Computed values

formula	space group	case	theory	remark	result
Pd2Si	P-62m, No. 189	F trapped at a vacancy of Si, the lowest of the inequivalent Si sites, F next to 1 Si, host Si displaced off the lattice sites	RPBE on rescaled r²SCAN geometries	not checked against measurements	ZPE-uncorrected E_bind(F_i–vacancy) with attraction taken as positive 0.62 eV; Eb(F–vacancy) for interstitial F (positive = bound, incl. r²SCAN ZPE) 0.63 eV
Ru2Al3	I4/mmm, No. 139	F trapped at a vacancy of Ru, F at a site neighboring 5 Al	PBEsol on rescaled r²SCAN geometries	not checked against measurements	ZPE-uncorrected E_bind(F_i–vacancy) with attraction taken as positive 3.04 eV; Eb(F–vacancy) for interstitial F (positive = bound, incl. r²SCAN ZPE) 3.05 eV
AuAl2	Fm-3m, No. 225	F trapped at a vacancy of Al, F at a site neighboring 1 Al	r²SCAN+rVV10 on rescaled r²SCAN geometries	not checked against measurements	ZPE-uncorrected E_bind(F_i–vacancy) with attraction taken as positive 0.86 eV
NiSi	Pnma	F trapped at a vacancy of Ni, F next to 2 Si	RPBE on rescaled r²SCAN geometries	not checked against measurements	ZPE-uncorrected E_bind(F_i–vacancy) with attraction taken as positive 1.74 eV; Eb(F–vacancy) for interstitial F (positive = bound, incl. r²SCAN ZPE) 1.75 eV